In24AuAs7Se24 (P1, triclinic)
functional: r²SCAN+rVV10
energy of formation: -0.53 eV per atom

Bi3S4 (R-3m, rhombohedral)
functional: r²SCAN+rVV10
depth of a free layer's highest filled level below the vacuum's: 4.83 eV
step in the vacuum level across a free layer: 0.00 eV
calculated excess of a free layer's band gap over the crystal's: 0.00 eV
net moment of a free layer: 0 μB per nm²
exfoliation energy: 18.4 meV/Å²

(221) Heusler Ni2MgSb surface, no spin
functional: DFT (PBEsol)
remark: perhaps lowered by a distortion
surface energy: 1.02 J/m²

TaWNi6 (Pmm2), (001) surface
functional: r2SCAN meta-GGA
adsorption energy of whole H2S in r2SCAN: -0.99 eV

Zn3Rb2F8 (R-3m, rhombohedral)
functional: r²SCAN+rVV10
energy of formation: -2.72 eV per atom

cubic potassium metaaluminate
functional: r²SCAN+rVV10
density-of-states mass of the electrons: 0.45 mₑ
density-of-states mass of the holes: 10.92 mₑ
electrons' least distance to the next band, among the states near their edge: 3.22 eV
electron mass in the lightest direction: 0.45 mₑ
electron mass in the heaviest direction: 0.45 mₑ
distance from the electrons' edge to the other spin's: 0.00 eV

CaSn(BO3)2 (R-3), face: (1 0 4)
functional: a search for surface states (r²SCAN)
calculated part of the gap that surface states fill: 1.35 eV
calculated reach of filled surface states into the gap: 0.80 eV
calculated reach of empty surface states into the gap: 0.55 eV

Cd4SiS6 (Cc, monoclinic)
functional: r2SCAN meta-GGA
net moment: 0.00 μB per atom